Formula; Symmetry; Theory; Reflectance dip wavelength [nm]; R at the reflectance dip [%]
Ba6Pt2Au; P-31m; r2SCAN+rVV10; 410; 11
Mg4NiRh; I422; DFT-r2SCAN; 440; 49